First-principles data

compound  space group  method  remark  enthalpy of mixing ΔH_mix from the I-42m end members Li2AcBS4 and Li2AcBSe4 [meV per atom]
Li2AcBSeS3  Cm  PBEsol+SOC  doubtful: it includes the strain energy of another functional's geometry  2.855